Computed values

## Bi3RuO7 (C2221)
HSE06 results
calculated band gap: 1.1 eV

## Na3CoO2 (P4_2/mnm)
HSE06 results
calculated band gap: 2.7 eV